Computed values

DFT-HSE06 run on Cu₄Ni, (110)-oriented film, ~8 Å thick ({210} of the parent cubic lattice) finished: calculated band gap = 0.0 eV